Calculated properties

crystal & space group & method & calculated minimum vertical gap between the valence and conduction bands [eV] & calculated band-gap energy (incl. SOC) [eV] & density [g/cm^3] & formation energy with respect to competing phases [meV/atom] \\
\hline
Al$_{2}$SeO$_{6}$ & P4$_{2}$/mnm, No. 136 & HSE06 hybrid DFT & 3.77 & 3.77 & 4.80 & 58 \\